GaCoMn (I4mm), j: 0.64, double counting: fixed, bands: r2scan, kelvin: 600 / r²SCAN+DMFT at 600 K with J = 0.64 eV and a fixed double counting, paramagnetic, with an assumed rate for phonons / electrical resistivity ρ of the paramagnetic phase at 600 K from DMFT: 143 micro-ohm cm / thermopower S (DMFT, PM phase, 600 K): -9 μV K⁻¹